First-principles data

| Formula | Symmetry | Case | Theory | Remark | Theoretical band gap [eV] |
|---|---|---|---|---|---|
| orthorhombic CrRu2 (010) | Pnma | 4.0 Å slab | DFT (r2SCAN) | doubtful | 0.0 |